transition-state theory on optB88-vdW//r²SCAN+rVV10 run on H/Si(110) (1 H on each first-layer Si), GeCl4 adsorbed, 1.25 nm² cell (remark: not checked against measurements) finished: log10(k_des/s⁻¹) for molecular desorption at 150 °C = 11.9, log10(k_des/s⁻¹) for molecular desorption at 250 °C = 12.6